compound; space group; system; theory; remark; result
WGeSi; Cmcm; -; r2SCAN; -; density of states within about 0.2 eV of the Fermi energy 0.126 states/eV per atom
GaAl2In2Y3N8; Cm; -; PET-OMAD-S (machine-learned potential); -; E_f -0.88 eV/atom
Ge2CO2; I-4m2; neutral Ge vacancy, 25-atom cell, μ_i = μ_i(pure element); PET-OMat-S+D3(BJ) (machine-learned potential); -; formation energy 7.77 eV
Sn4VS10; C2/m; two-dimensional crystal, 1 monolayer; PBE+D3(BJ); -; "z_max − z_min of the atomic positions 3.038 Å; a 3.587 Å; lattice constant b 31.48 Å"
silver tetrachloroaluminate (AgAlCl4); C2/m; two-dimensional crystal, 1 monolayer; rev-vdW-DF2; doubtful: it includes the strain energy of another functional's geometry; E_f -1.22 eV/atom
Ga2YLaO6; I-42m; -; LAK; -; reciprocal of the direction-averaged inverse hole effective mass 0.882 m_e
magnesium metatitanate (MgTiO3); -; thin (0001)-oriented layer, around 9 angstroms thick, outermost titanium swapped out for germanium; HSE06; -; computed lowest direct bandgap 5.118 eV
TlAlSSe; R3m; (11-20) surface, 3.7 Å film; LDA; -; ionisation energy 5.90 eV
Pt2Mo; Immm; neutral Pt on the Mo site, periodic cell with 27 atoms; r2SCAN; -; density of states within about 0.4 eV of the Fermi energy 0.653 states/eV per atom
Pb2Na3; C2/m; -; PBE; without LO-TO splitting; highest Γ-point phonon frequency 154 1/cm
ordered CuAl0.5Ga0.5Se2; I-4; -; vdW-DF-C09; -; mixing enthalpy with respect to I-42d CuAlSe2 and I-42d CuGaSe2 1.898 meV/atom
Cu3Au-type PtNi3; -; (111) surface plane, 4.2-Å-thick slab; PET-OMat-S (machine-learned potential); -; surface energy 1.81 J/m^2